{"compound": "cubic magnesia", "space_group": "Fm-3m", "system": "vacancy on the Mg sublattice neighboring F replacing O, in its lowest form at each charge", "method": "HSE06", "remark": "the supercell may bias an open shell's anisotropy; not checked against measurements", "minimum dE_f/dε over defect orientations for biaxial tensile strain in the (001) plane, q = +1, E_F at the VBM [meV/%]": -61, "largest (most positive) strain derivative of the formation energy among defect orientations, (001) biaxial tension, charge state +1, Fermi level at the valence band maximum [meV/%]": -25, "rate of change of the formation energy with uniaxial-stress tensile strain along [110], q = +1, Fermi energy at the valence band edge, lowest value over orientations [meV/%]": -29, "max. dE_f/dε over orientations (uniaxial stress ∥ [110], tensile ε > 0, q = +1, E_F = E_VBM) [meV/%]": -12}
{"compound": "rutile germanium oxide", "system": "H interstitial neighboring N replacing O, in its lowest form at each charge", "method": "HSE06", "remark": "the supercell may bias an open shell's anisotropy; not checked against measurements", "strain derivative of the defect formation energy, dE_f/dε, for biaxial tension in the (001) plane, q = +1, E_F at the VBM [meV/%]": -99, "rate of change of the formation energy with uniaxial-stress tensile strain along [100], q = +1, Fermi energy at the valence band edge, lowest value over orientations [meV/%]": -65, "max. dE_f/dε over orientations (uniaxial stress ∥ [100], tensile ε > 0, q = +1, E_F = E_VBM) [meV/%]": 11}
{"compound": "monoclinic hafnium zirconate", "space_group": "Pc", "system": "W replacing Hf neighboring F replacing O, an ordered alloy, in its lowest form at each charge", "method": "DD-r2SCAN", "remark": "the supercell may bias an open shell's anisotropy; not checked against measurements", "strain derivative of the defect formation energy, dE_f/dε, for biaxial tension in the (001) plane, q = -1, E_F at the VBM [meV/%]": -49, "slope of defect formation energy vs. tensile strain, uniaxial stress along [100], charge -1, Fermi level at the valence band edge [meV/%]": 8}
{"compound": "m-zirconium oxide", "system": "Cl replacing O, in its lowest form at each charge", "method": "HSE06", "remark": "the supercell may bias an open shell's anisotropy; not checked against measurements", "slope of the defect formation energy versus biaxial strain in the (001) plane (tensile positive) for charge state 0 [meV/%]": -236, "slope of defect formation energy vs. axial tensile strain, uniaxial stress in the [100] direction, q = 0 [meV/%]": -23}
{"compound": "monoclinic indium gallium zinc oxide", "space_group": "P2/m", "system": "Mn replacing Ga, with its cations ordered, in its lowest form at each charge", "method": "HSE06", "remark": "the supercell may bias an open shell's anisotropy; not checked against measurements", "strain derivative of the defect formation energy, dE_f/dε, for biaxial tension in the (001) plane, q = +1, E_F at the VBM [meV/%]": 32, "slope of defect formation energy vs. tensile strain, uniaxial stress along [100], charge +1, Fermi level at the valence band edge [meV/%]": 29}
{"compound": "monoclinic hafnium dioxide", "system": "Pd replacing Hf, in its lowest form at each charge", "method": "r²SCAN", "remark": "the supercell may bias an open shell's anisotropy; not checked against measurements", "strain derivative of the defect formation energy, dE_f/dε, for biaxial tension in the (001) plane, q = -1, E_F at the VBM [meV/%]": -51, "slope of defect formation energy vs. tensile strain, uniaxial stress along [100], charge -1, Fermi level at the valence band edge [meV/%]": -74}
{"compound": "theta-Al2O3", "space_group": "C2/m", "system": "Hf on Al's site, in its lowest form at each charge", "method": "r²SCAN", "remark": "the supercell may bias an open shell's anisotropy; not checked against measurements", "slope of the defect formation energy versus biaxial strain in the (001) plane (tensile positive) for charge state 0 [meV/%]": -284, "slope of defect formation energy vs. axial tensile strain, uniaxial stress in the [100] direction, q = 0 [meV/%]": -73}
{"compound": "β-Ga2O3", "space_group": "C2/m", "system": "vacancy of Ga next to a vacancy of O, in its lowest form at each charge", "method": "DD-r2SCAN", "remark": "the supercell may bias an open shell's anisotropy; not checked against measurements", "slope of the defect formation energy versus biaxial strain in the (001) plane (tensile positive) for charge state 0 [meV/%]": 146, "slope of defect formation energy vs. axial tensile strain, uniaxial stress in the [100] direction, q = 0 [meV/%]": 26}